Simulation summary

When orthorhombic TcNpB4 (space group Cmmm) is calculated with r2SCAN (remark: the magnetic order is undecided), the largest atomic moment is 2.97 μB, the magnetisation is 0.00 T, the size of the spin polarisation at Fermi level is 0.0 % and the lead of parallel spins over the best other order is -1 meV per magnetic atom.
We ran r²SCAN+U on triclinic Cs3NiO4 (space group P-1) and found that its largest atomic moment is 0.74 μB.
We ran r²SCAN+U on Fe5O(OH)3F6 (space group P1) (remark: the magnetic order is undecided) and found that its largest atomic moment is 3.89 μB, its magnetisation is 0.00 T and its lead of parallel spins over the best other order is -26 meV per magnetic atom.
We ran r²SCAN+rVV10 on tetragonal Cu3Na12Se8 (space group I-4m2) and found that its largest atomic moment is 0.33 μB, its magnetisation is 0.02 T, its size of the spin polarisation at Fermi level is 85 % and its lead of parallel spins over the best other order is 6 meV per magnetic atom.